Crystal & Case & Functional & Remark & Minimum principal value of the onsite force-constant tensor Φii of the manganese atom [eV/Å²] & Intermediate principal on-site spring constant k_mid of manganese [eV/Å²] & on-site force constant of Mn along the stiffest direction [eV/Å²] \\
\hline
AlN & Mn dopant on an Al site, charge-neutral, N↑ − N↓ = 4 & DFT (r2SCAN) & - & 14.8 & 14.8 & 19.6 \\
beta-Si3N4 & Mn dopant on a Si site, net charge: -2, number of unpaired electrons: 5 & hybrid DFT (HSE06) & its small supercell probably lowers the symmetry & 14.6 & 16.6 & 20.2 \\